We ran HSE06 on interstitial Cl in amorphous In-Ga-Zn oxide (In:Ga:Zn = 2:3:1) (at a site where it rests at charge -1 as a chloride ion, with Cl bonded to In at 2.54 Å, Ga at 2.56 Å, Fermi level at the conduction band minimum, against ½Cl2) (remark: a learned potential made the glass; not checked against measurements; one site in one model) and found that its formation energy in charge state -1 is -0.89 eV.
When Mo(N(CH3)2)(NH3) adsorbed on Mo/N-terminated β-Mo2N(001) is calculated with rev-vdW-DF2 (remark: this method missed its lab check), the formation energy w.r.t. Mo(s) + CH₄(g) + NH₃(g) + H₂(g) is 0.94 eV.